First-principles data

| formula | theory | remark | interface separation energy [J m-2] |
|---|---|---|---|
| Fm-3m Au(111) on P63mc PbI2(0001) [4H polytype] | r2SCAN+rVV10 | this method failed a lab check: work of separation | 0.426 |